First-principles data

## pristine Ru(0001), surface Ru atom (bonded to 9 Ru, and to F of the adsorbate; 0.1 Å above the adsorbate-free surface's top heavy atom; one of 7 alike) beside the adsorbed product of the step MoF6 → MoF5* + F*, θ = 0.99 nm⁻²
RPBE ΔSCF on r2SCAN+rVV10 geometries results
remark: its lab check passed, but had no case like this; the product may have lower forms
core-level Ru 3d5/2 binding energy (from the Fermi level, calibrated to one measured line): 279.78 eV
core-level Ru 3d5/2 binding-energy shift (relative to the substrate's own line): -0.22 eV